{"formula": "Cd2MnZnS4", "sg": "Cm", "xc": "DFT (PBE)", "formation energy per atom [eV per atom]": -0.64}
{"formula": "Al2GaPAs2", "sg": "Imm2", "xc": "PBE+D3(BJ)", "formation energy per atom [eV per atom]": -0.41}
{"formula": "cubic perovskite PbHfO3", "case": "at p = 3 GPa", "xc": "DFT (PBE)", "electron effective mass [m_e]": 0.26}
{"formula": "YPb3", "sg": "Pm-3m", "xc": "DFT-LDA", "G_Hill [GPa]": 14.22, "isotropic Young's modulus in the Voigt–Reuss–Hill (VRH) scheme [GPa]": 39.64, "C11 [GPa]": 69.91, "C12 [GPa]": 58.21, "C44 [GPa]": 25.38, "ν_H": 0.394}
{"formula": "NiSi", "sg": "Pmmn", "case": "ε_[001] = -4.5%, uniaxial", "xc": "WC", "DOS within ~0.2 eV of E_F [states/eV per atom]": 0.271, "Fermi velocity averaged over the Fermi surface [10⁵ m/s]": 5.822, "strain energy [meV/atom]": 30.95, "axial stress under uniaxial loading (tensile positive) [GPa]": -20.35}
{"formula": "ordered In0.5Sc0.5N", "sg": "P3m1", "xc": "DFT (PBE)", "compression modulus [GPa]": 130}
{"formula": "KS3Cl", "sg": "R3m", "xc": "DFT (PBEsol)", "remark": "doubtful", "electron effective mass [m_e]": 2.27}
{"formula": "HfZrGe2O8", "sg": "P2", "xc": "HSE06@PBE", "theoretical band gap [eV]": 4.87}